The (105) surface of La5Sb4I (Immm) was studied in r2SCAN+rVV10, where its surface energy γ equals 0.65 J/m^2. The (101̄) surface of Cu(CO)(HSO₄) (No. 14) was studied in r2SCAN+rVV10, where its surface energy γ equals 0.19 J/m^2. The (101) surface of NaLi₂In₆ (No. 71) was studied in DFT-r2SCAN, where its surface energy γ equals 0.41 J/m^2. The (0001) surface of K₃Tl(TeO₃)₂ (No. 147) was studied in DFT-r2SCAN, where its surface energy γ equals 0.22 J/m^2.